First-principles data

PET-MAD-S 1.6 (machine-learned potential) gives trigonal NbMo3C2N2 (P3m1) (remark: without LO-TO splitting) a top optical phonon of 624 cm⁻¹.
SevenNet-l3i5 (machine-learned potential) predicts that Al2CS (R-3m) (+0.5% uniaxial strain along [1-100]) has a volume of 12.6 Å³ per atom.